O at an interstitial site in a-InGaZnO4 (at a site where it rests at charge 0 as a peroxide ion, with O bonded to Ga at 1.95 Å, In at 2.29 Å, and O bonded to Ga at 1.90 Å, Zn at 1.97 Å, Fermi level at the conduction band minimum, against ½O2) was studied in DFT (r2SCAN) (remark: a learned potential made the glass; not checked against measurements, and a related check on crystals missed; one site in one model), where its E_f (q = 0) equals 0.73 eV and its E_f (q = -2) equals -0.54 eV. La on Ti's site in cubic SrTiO3 in Pm-3m was studied in DFT (r2SCAN), where its distance between La and its nearest neighbor O in the +1 charge state equals 2.21 angstrom, its off-center distance of the La dopant, charge state +1 equals 0.43 angstrom, its distance between La and its nearest neighbor O in the -1 charge state equals 2.22 angstrom and its off-center distance of the La dopant, charge state -1 equals 0.02 angstrom.